Calculated properties

At the DD-PBE0 on HSE06 geometries level, the Cl-vacancy pair (Cl_O–v_O) in m-ZrO2 (charge +2, spin 1/2, on the O site with 3 Zr at a mean 2.09 Å and the O site with 3 Zr at a mean 2.09 Å, about C1 symmetry, nucleus: Zr with 6 O at 2.03 to 2.29 Å and 1 Cl at 2.55 Å, 6.07 Å from the atom with the most spin) (remark: hardly checked against measurements for such a metal; much of the isotropic part may be the PAW potential's error; the isotropic part is numerically unsure by about 3 MHz; the orbital term is left out, and may be large; the isotropic part lacks core polarization) shows an isotropic ⁹¹Zr hyperfine coupling a of -11.7 MHz.